First-principles data

orthorhombic SiSn (Pmma), (001) biaxial strain, ε = -0.8%
functional: PET-MAD-S 1.6 (machine-learned potential)
volume: 26.8 Å³/atom

orthorhombic Ta₂WCN₂ (Amm2), biaxially strained by +2.4% in the (100) plane, cell otherwise fixed
functional: DFT (PBEsol)
mean distance to the nearest neighbour: 2.230 Å
shortest distance from N to its first shell of neighbours: 2.237 Å
longest distance from N to its first shell of neighbours: 2.250 Å

Cd7S6Se (R3m), -1.5% biaxial strain in the (0001) plane, other dimensions held
functional: DFT (PBE)
theoretical smallest direct gap: 0.691 eV

tetragonal GaAlP₂ (P4̄m2), (110) biaxial strain, ε = -1.2%
functional: PET-OMAD-S (machine-learned potential)
energy relative to the unstrained cell: 2.186 meV/atom
mean in-plane stress, positive in tension: -1.467 GPa

rhombohedral Hg₄ZnS₅ (R3m), (101̄0) biaxial strain, ε = -1.6%
functional: MACE-MPA-0 (machine-learned potential)
volume: 25.3 Å³/atom

monoclinic PtNi₃Si₄ (Pm), (001) biaxial strain, ε = -0.8%
functional: DFT (PBEsol)
lattice constant a: 5.188 Å
lattice constant b: 3.382 Å
lattice constant c: 11.43 Å
density: 8.011 g/cm³
mean distance to the nearest neighbour: 2.301 Å
shortest distance from Ni to its first shell of neighbours: 2.218 Å

tetragonal Na₄LiF₅ (I4/mmm), (001) biaxial strain, ε = -1%
functional: PET-MAD-S 1.6 (machine-learned potential)
energy relative to the unstrained cell: 0.994 meV/atom
mean in-plane stress, positive in tension: -1.424 GPa

rhombohedral C (R3̄m), input structure: variant 1 in space group R3̄m
functional: CHGNet 0.3.0 (machine-learned potential)
remark: doubtful: it includes the strain energy of another functional's geometry
energy relative to the P63/mmc structure: -5.74 meV/atom

orthorhombic HfV₃O₈ (Pmmm), cell parameters taken from TiV₃O₈
functional: DFT (r2SCAN)
net moment: 0.25 μB/atom

trigonal W₃ReS₄Se₄ (P3m1)
functional: DFT (r2SCAN)
density of states within about 0.4 eV of the Fermi level: 0.229 states/eV per atom

trigonal W₃RuN₄ (P3m1)
functional: WC
density of states within about 0.2 eV of the Fermi level: 0.638 states/eV per atom

rhombohedral YAlO₃ (R3̄c), under uniaxial strain of -2.4% in the [0001] direction
functional: DFT (PBEsol)
mean transverse strain: 0.441 %